Computed values

Within r2SCAN, an H atom (neighbours Ga at 1.72 Å (which has 2 O), In at 2.07 Å (5 O), In at 2.34 Å (5 O); nearest O at 2.58 and 2.86 Å) at an O vacancy holding one H (charge 0; as H on metal; the missing O was bonded to 3 In; nearest metals Ga at 2.0 Å, In at 2.3 Å, In at 2.3 Å, In at 2.6 Å and In at 3.7 Å) in a-In–Ga–Zn–O with cation ratio In:Ga:Zn = 4:1:1 (remark: not checked against measurements; a learned potential made the glass; the structure isn't a minimum in HSE06; it may ionize in a larger cell; this form is never the stable one in HSE06) is found to have a ¹H isotropic hyperfine parameter a of 102 MHz, a ¹H A-tensor principal value (smallest by absolute value) of 97.0 MHz, an A_mid(¹H) (hyperfine principal value of intermediate magnitude) of 97.0 MHz and an A_max(¹H) (hyperfine principal value of largest magnitude) of 111 MHz.
Within LAK on r2SCAN geometries, an H atom (neighbours Ga at 1.65 Å (which has 3 O), Zn at 1.76 Å (3 O); nearest O at 2.59 and 2.68 Å) at an O vacancy holding one H (charge 0; as H on metal; the missing O was bonded to 2 Ga and 1 Zn; nearest metals Zn at 1.7 Å, Ga at 1.9 Å, Ga at 1.9 Å, Ga at 3.1 Å and Zn at 3.3 Å) in a-In–Ga–Zn–O with cation ratio In:Ga:Zn = 1:2:1 (remark: not checked against measurements; a learned potential made the glass; it may ionize in a larger cell; this form is never the stable one in HSE06) is found to have a ¹H isotropic hyperfine parameter a of 126 MHz, a ¹H A-tensor principal value (smallest by absolute value) of 117 MHz, an A_mid(¹H) (hyperfine principal value of intermediate magnitude) of 119 MHz and an A_max(¹H) (hyperfine principal value of largest magnitude) of 143 MHz.
Within r2SCAN, an H atom (neighbours In at 1.91 Å (which has 4 O), In at 1.96 Å (5 O); nearest O at 2.62 and 2.71 Å) at an O vacancy holding one H (charge 0; as H on metal; the missing O was bonded to 4 In; nearest metals In at 1.8 Å, In at 2.4 Å, In at 2.7 Å, In at 2.7 Å and Zn at 3.4 Å) in amorphous In-Zn oxide (In:Zn = 5:1) (remark: not checked against measurements; a learned potential made the glass; it may ionize in a larger cell; this form is never the stable one in HSE06) is found to have a ¹H isotropic hyperfine parameter a of 67 MHz, a ¹H A-tensor principal value (smallest by absolute value) of 64.8 MHz, an A_mid(¹H) (hyperfine principal value of intermediate magnitude) of 65.0 MHz and an A_max(¹H) (hyperfine principal value of largest magnitude) of 71.3 MHz.
Within LAK on r2SCAN geometries, an H atom (neighbours Ga at 1.79 Å (which has 5 O), In at 1.97 Å (5 O); nearest O at 2.45 and 2.56 Å) at an O vacancy with one H 3.7 Å away (charge 0; as H on metal; the missing O was bonded to 2 In and 1 Ga; the metals nearest to the vacant site are In at 2.0 Å, Zn at 2.2 Å, Zn at 2.6 Å, Zn at 2.7 Å and Ga at 2.9 Å) in amorphous InGaZnO4 (cooled at 270 K/ps) (remark: not checked against measurements; a learned potential made the glass; it may ionize in a larger cell) is found to have a ¹H isotropic hyperfine parameter a of 26.8 MHz, a ¹H A-tensor principal value (smallest by absolute value) of 25.0 MHz, an A_mid(¹H) (hyperfine principal value of intermediate magnitude) of 26.1 MHz and an A_max(¹H) (hyperfine principal value of largest magnitude) of 29.3 MHz.
Within r2SCAN, an H atom (neighbours Ga at 1.56 Å (which has 3 O); nearest O at 2.79 and 2.85 Å) at an O vacancy holding one H (charge 0; as H on metal; the missing O was bonded to 3 Ga; nearest metals Ga at 1.9 Å, Ga at 2.1 Å, Ga at 2.3 Å, Ga at 3.1 Å and Ga at 3.1 Å) in a-Ga2O3 (remark: not checked against measurements; a learned potential made the glass; this form is never the stable one in HSE06) is found to have a ¹H isotropic hyperfine parameter a of 13.5 MHz, a ¹H A-tensor principal value (smallest by absolute value) of 6.0 MHz, an A_mid(¹H) (hyperfine principal value of intermediate magnitude) of 7.1 MHz and an A_max(¹H) (hyperfine principal value of largest magnitude) of 27.4 MHz.
Within r2SCAN, an H atom (neighbours Ga at 1.65 Å (which has 3 O), Zn at 1.94 Å (3 O); nearest O at 2.70 and 2.75 Å) at an O vacancy holding one H (charge 0; as H on metal; the missing O was bonded to 1 Ga and 3 Zn; nearest metals Zn at 1.7 Å, Zn at 2.0 Å, Zn at 2.1 Å, Ga at 2.2 Å and Zn at 3.3 Å) in amorphous Ga-Zn oxide (Ga:Zn = 1:2) (remark: not checked against measurements; a learned potential made the glass; this form is never the stable one in HSE06) is found to have a ¹H isotropic hyperfine parameter a of 88 MHz, a ¹H A-tensor principal value (smallest by absolute value) of 79.0 MHz, an A_mid(¹H) (hyperfine principal value of intermediate magnitude) of 79.0 MHz and an A_max(¹H) (hyperfine principal value of largest magnitude) of 107 MHz.
Within LAK on r2SCAN geometries, an H atom (neighbours Ga at 1.63 Å (which has 4 O), Zn at 1.91 Å (4 O); nearest O at 2.35 and 2.44 Å) at an O vacancy with one H 3.2 Å away (charge 0; as H on metal; the missing O was bonded to 2 Ga and 1 Zn; the metals nearest to the vacant site are Ga at 1.8 Å, In at 1.9 Å, Zn at 1.9 Å, Ga at 3.2 Å and Ga at 3.3 Å) in a-In–Ga–Zn–O with cation ratio In:Ga:Zn = 2:1:1 (remark: not checked against measurements; a learned potential made the glass; this form is never the stable one in HSE06) is found to have a ¹H isotropic hyperfine parameter a of 5.4 MHz, a ¹H A-tensor principal value (smallest by absolute value) of 4.0 MHz, an A_mid(¹H) (hyperfine principal value of intermediate magnitude) of 4.6 MHz and an A_max(¹H) (hyperfine principal value of largest magnitude) of 7.6 MHz.
An H atom (neighbours Ga at 1.68 Å (which has 4 O), Zn at 1.76 Å (4 O); nearest O at 2.43 and 2.51 Å) at an O vacancy with one H 2.3 Å away (charge 0; as H on metal; the missing O was bonded to 3 Ga; the metals nearest to the vacant site are Ga at 1.8 Å, Ga at 2.0 Å, Ga at 2.2 Å, Ga at 3.1 Å and Zn at 3.4 Å) in amorphous gallium zinc oxide with an atomic Ga:Zn ratio of 5:1 was studied in r2SCAN (remark: not checked against measurements; a learned potential made the glass; this form is never the stable one in HSE06), where its ¹H isotropic hyperfine parameter a equals 52.3 MHz, its ¹H A-tensor principal value (smallest by absolute value) equals 50.1 MHz, its A_mid(¹H) (hyperfine principal value of intermediate magnitude) equals 50.6 MHz and its A_max(¹H) (hyperfine principal value of largest magnitude) equals 56.2 MHz.
An H atom (neighbours Zn at 1.63 Å (which has 3 O), Zn at 1.70 Å (3 O); nearest O at 2.79 and 2.89 Å) at an O vacancy holding one H (charge 0; as H on metal; the missing O was bonded to 4 Zn; nearest metals Zn at 1.8 Å, Zn at 2.2 Å, Zn at 2.8 Å, Zn at 2.9 Å and In at 3.4 Å) in a-In–Ga–Zn–O with cation ratio In:Ga:Zn = 1:3:6 was studied in HSE06 on r2SCAN geometries (remark: not checked against measurements; a learned potential made the glass; it may ionize in a larger cell; this form is never the stable one in HSE06), where its ¹H isotropic hyperfine parameter a equals 11.9 MHz, its ¹H A-tensor principal value (smallest by absolute value) equals 9.8 MHz, its A_mid(¹H) (hyperfine principal value of intermediate magnitude) equals 10.0 MHz and its A_max(¹H) (hyperfine principal value of largest magnitude) equals 15.7 MHz.
An H atom (neighbours Ga at 1.57 Å (which has 3 O); nearest O at 2.61 and 2.74 Å) at an O vacancy holding one H (charge 0; as H on metal; the missing O was bonded to 3 In and 1 Ga; nearest metals Ga at 2.1 Å, In at 2.5 Å, In at 2.7 Å, In at 3.2 Å and In at 3.2 Å) in amorphous indium gallium oxide with an atomic In:Ga ratio of 1:1 was studied in HSE06 on r2SCAN geometries (remark: not checked against measurements; a learned potential made the glass; this form is never the stable one in HSE06), where its ¹H isotropic hyperfine parameter a equals 20.5 MHz, its ¹H A-tensor principal value (smallest by absolute value) equals 16.9 MHz, its A_mid(¹H) (hyperfine principal value of intermediate magnitude) equals 17.0 MHz and its A_max(¹H) (hyperfine principal value of largest magnitude) equals 27.6 MHz.
Within HSE06 on r2SCAN geometries, an H that isn't a hydroxyl's at an O vacancy holding one H (charge 0; with one electron trapped on metals) in amorphous indium zinc oxide with an atomic In:Zn ratio of 1:1 (remark: not checked against measurements; a learned potential made the glass; such forms are almost never the stable ones; some sites may ionize in a larger cell; some sites have a separate and much higher structure than the next lower charge's) is found to have a mean ¹H Fermi contact hyperfine coupling across 6 sites of 65 MHz, a minimum isotropic ¹H hyperfine coupling constant over 6 sites of 16 MHz, an isotropic ¹H HFCC (max. of 6 sites) of 229 MHz and a 1σ scatter of the ¹H Fermi contact coupling over 6 sites of 81 MHz.